DFT results

TaCuAg₂Te₄ [No. 111], n-type carriers; HSE06 + spin-orbit coupling; Seebeck coefficient at 900 K (doping 1e+18 per cm³): -732 μV/K; Seebeck coefficient at 900 K (doping 1e+19 per cm³): -534 μV/K; Seebeck coefficient at 900 K (doping 1e+20 per cm³): -338 μV/K; Seebeck coefficient at 900 K (doping 1e+21 per cm³): -150 μV/K
Nb₃AsTe₃ [No. 176]; PBEsol + spin-orbit coupling; resistivity at 300 K (a): 160 μΩ cm; resistivity at 300 K (c): 54 μΩ cm
hexagonal potassium hexafluorosilicate [No. 186]; r2SCAN; highest phonon frequency: 802 cm-1; highest longitudinal phonon frequency at gamma: 802 cm-1; mean phonon frequency: 318 cm-1; Debye temperature of the mean phonon frequency: 611 K; widest phonon gap: 142 cm-1; zero point energy: 59.2 meV/atom
NaBaSc(BO3)2 [R-3]; r2SCAN; vibrational free energy (50 K): 86 meV/atom; vibrational free energy (100 K): 84 meV/atom; vibrational free energy (200 K): 74 meV/atom; vibrational free energy (298 K): 57 meV/atom; vibrational free energy (600 K): -28 meV/atom; vibrational free energy (1000 K): -192 meV/atom
barium azide [No. 11]; r2SCAN; highest phonon frequency: 2240 cm-1; highest longitudinal phonon frequency at gamma: 2240 cm-1; mean phonon frequency: 549 cm-1; Debye temperature of the mean phonon frequency: 1054 K; widest phonon gap: 713 cm-1; zero point energy: 102.2 meV/atom
Sr2Ag2TeSeF2 [P4mm]; r2SCAN; mean phonon frequency (Ag): 71 cm-1; mean phonon frequency (Sr): 120 cm-1; mean phonon frequency (Te): 101 cm-1; mean phonon frequency (Se): 122 cm-1; mean phonon frequency (F): 238 cm-1
Zn₇Ba₂F₁₈ [No. 2]; r2SCAN; electron Frohlich coupling: 3.96; electron polaron binding: 178 meV; electron polaron mass: 1.2 m_e; mean longitudinal polar phonon: 43 meV
Bi₂OS₂ [No. 36]; HSE06 + spin-orbit coupling; undoped Seebeck coefficient with scattering by density of states (900 K): -552 μV/K
manganese hexafluorozirconate [No. 148]; r²SCAN+U and HSE06; strongest infrared line: 490 cm-1; strongest infrared line's intensity: 1448 km/mol; total infrared intensity: 2986 km/mol; highest polar longitudinal frequency: 635 cm-1
V₂Ca₂BaO₈ [No. 148]; r2SCAN; highest phonon frequency: 936 cm-1; highest longitudinal phonon frequency at gamma: 936 cm-1; mean phonon frequency: 362 cm-1; Debye temperature of the mean phonon frequency: 694 K; widest phonon gap: 316 cm-1; zero point energy: 67.3 meV/atom
ordered Hg₀.₅Zn₀.₅S [No. 115]; r2SCAN; nearest neighbours (Zn–S): 2.35 Å; nearest neighbours (Hg–S): 2.55 Å
V₅Tl₃O₁₄ [No. 157], n-type carriers; r²SCAN + spin-orbit coupling; Seebeck coefficient at 900 K (doping 1e+18 per cm³): -780 μV/K; Seebeck coefficient at 900 K (doping 1e+19 per cm³): -582 μV/K; Seebeck coefficient at 900 K (doping 1e+20 per cm³): -383 μV/K; Seebeck coefficient at 900 K (doping 1e+21 per cm³): -181 μV/K
BaTiAs₂O₈ [No. 12], n-type carriers; r²SCAN + spin-orbit coupling; Seebeck coefficient at 900 K (doping 1e+18 per cm³): -708 μV/K; Seebeck coefficient at 900 K (doping 1e+19 per cm³): -510 μV/K; Seebeck coefficient at 900 K (doping 1e+20 per cm³): -312 μV/K; Seebeck coefficient at 900 K (doping 1e+21 per cm³): -125 μV/K
VMg₁₄SrO₁₆ [No. 47]; r²SCAN+U; rms displacement at 298 K (Sr, a): 0.050 Å; rms displacement at 298 K (Sr, b): 0.078 Å; rms displacement at 298 K (Sr, c): 0.069 Å; rms displacement at 298 K (Mg, a): 0.072 Å; rms displacement at 298 K (Mg, b): 0.068 Å; rms displacement at 298 K (Mg, c): 0.071 Å
KMgBO3 [P213], holes; HSE06 + spin-orbit coupling (remark: The holes are so heavy that they may hop rather than move in bands, which the calculation assumes); Seebeck coefficient at 600 K (doping 1e+18 per cm³): 819 μV/K; Seebeck coefficient at 600 K (doping 1e+19 per cm³): 620 μV/K; Seebeck coefficient at 600 K (doping 1e+20 per cm³): 421 μV/K; Seebeck coefficient at 600 K (doping 1e+21 per cm³): 219 μV/K
Ir₃Ge₇ [No. 229]; r²SCAN + spin-orbit coupling (remark: The undoped crystal's own electrons and holes change the coefficient by 10 μV/K or more up to 10²¹ per cm³ at 300 K, up to 10²¹ at 600 K and up to 10²¹ at 900 K, and the second set's often at heavier doping and lower temperature too. Those values hang on the overlap, and on giving electrons and holes the same relaxation time. HSE06 gives these bands no gap); undoped Seebeck coefficient (300 K): 38 μV/K; undoped Seebeck coefficient (600 K): 43 μV/K; undoped Seebeck coefficient (900 K): 33 μV/K
AgMo₃O₁₄P₂ [No. 11]; r²SCAN+U; isochoric specific heat at 298 K: 0.503 J/(g K)
CdRb₂P₂O₇ [No. 14]; r2SCAN; strongest infrared line: 1087 cm-1; strongest infrared line's intensity: 1602 km/mol; total infrared intensity: 5948 km/mol; highest polar longitudinal frequency: 1212 cm-1
Ta₅N₆ [No. 193], at 300 K; r2SCAN (remark: metallic, and in good metals electrons carry most of the heat; the lattice part leaves out scattering by electrons, so may be too high); electronic thermal conductivity by Wiedemann Franz at 300 K: 5.3 W/(m K); lattice thermal conductivity: 11 W/(m K); isotopically pure lattice thermal conductivity: 11 W/(m K); lattice thermal conductivity in 100 nm grains: 7.1 W/(m K); lattice thermal diffusivity: 4.0 mm²/s; isochoric heat capacity: 2.77 MJ/(m³ K); heat capacity weighted anharmonic linewidth percent of frequency: 0.92
MoTiCu₆Se₈ [No. 111], at 600 K; r2SCAN; median free path (heat carriers): 43 nm; median speed (heat carriers): 1.8 km/s; median lifetime (heat carriers): 20 ps
potassium bismuth tungstate [No. 15]; r2SCAN (remark: without LO-TO splitting); highest zone-center phonon: 933 cm-1
LiCsSeO₄ [No. 159]; r2SCAN; rms displacement along one axis at 0 K (Cs): 0.048 Å; rms displacement along one axis at 0 K (Li): 0.085 Å; rms displacement along one axis at 0 K (Se): 0.041 Å; rms displacement along one axis at 0 K (O): 0.074 Å
ordered Mg₀.₇₅Hg₀.₂₅Se [No. 215]; r²SCAN+rVV10 and r²SCAN; largest longitudinal e: 0.31 C/m²; largest longitudinal d: 6.7 pC/N; largest shear d: 11.6 pC/N; size of hydrostatic d: 0.0 pC/N; largest longitudinal g: 79.0 mV m/N; largest thickness coupling k2: 1.4 %
VZrO₄ [No. 13], at 600 K; r²SCAN+U; frequency below which heat is carried (50%): 103 cm-1; frequency below which heat is carried (90%): 369 cm-1
Li3Fe2(PO4)3 [R-3], at 600 K; r²SCAN+U; lattice thermal conductivity: 1.9 W/(m K); isotopically pure lattice thermal conductivity: 1.9 W/(m K); lattice thermal conductivity in 100 nm grains: 1.7 W/(m K); lattice thermal diffusivity: 0.59 mm²/s; isochoric heat capacity: 3.19 MJ/(m³ K); heat capacity weighted anharmonic linewidth percent of frequency: 6.8
LiTcO₄·3H₂O [No. 186]; r²SCAN and r²SCAN+rVV10 (remark: signs depend on the cell's orientation); ions' part of the Pockels coefficient (r13): -0.27 pm/V; ions' part of the Pockels coefficient (r33): 0.57 pm/V; ions' part of the Pockels coefficient (r51): 0.30 pm/V
NiSnF6 [R-3], at 600 K; r²SCAN+U; lattice thermal conductivity (a): 3.0 W/(m K); lattice thermal conductivity (b): 3.0 W/(m K); lattice thermal conductivity (c): 4.4 W/(m K)
Mg2GeS4 [Pnma], at 300 K; r2SCAN; frequency below which heat is carried (50%): 58 cm-1; frequency below which heat is carried (90%): 131 cm-1
PdK₂P₂ [No. 63]; r²SCAN+rVV10; mean phonon frequency (K): 109 cm-1; mean phonon frequency (Pd): 125 cm-1; mean phonon frequency (P): 245 cm-1
AuTlH₂Cl₈ [No. 2]; r²SCAN+rVV10; highest phonon frequency: 2245 cm-1; highest longitudinal phonon frequency at gamma: 2244 cm-1; mean phonon frequency: 308 cm-1; Debye temperature of the mean phonon frequency: 592 K; widest phonon gap: 1479 cm-1; zero point energy: 57.4 meV/atom
AlBeLa₃S₇ [No. 173], at 600 K; r2SCAN; frequency below which heat is carried (50%): 37 cm-1; frequency below which heat is carried (90%): 166 cm-1
molybdenum dinitride [No. 194], hole-type charge carriers; r²SCAN + spin-orbit coupling (remark: The undoped crystal's own electrons and holes change the coefficient by 10 μV/K or more up to 10¹⁸ per cm³ at 900 K, and the second set's often at heavier doping and lower temperature too. Those values hang on the gap, and on giving electrons and holes the same relaxation time. r2SCAN usually makes a gap too narrow. HSE06 gives these bands a gap of 1.50 eV); Seebeck coefficient at 300 K (doping 1e+18 per cm³): 474 μV/K; Seebeck coefficient at 300 K (doping 1e+19 per cm³): 282 μV/K; Seebeck coefficient at 300 K (doping 1e+20 per cm³): 130 μV/K; Seebeck coefficient at 300 K (doping 1e+21 per cm³): 41 μV/K